Simulation summary

Task: estimate the DFT-PBE result for ScHfSi (Pnma).
Answer: density 6.98 g/cm³, energy above competing phases 160 meV/atom, cohesive energy 5.58 eV/atom and states at Fermi level 1.19 per eV per atom

Task: estimate the DFT (r2SCAN) result for Y₂RbCl₇ (Cmmm).
Answer: shear modulus 14 GPa and Young's modulus 37 GPa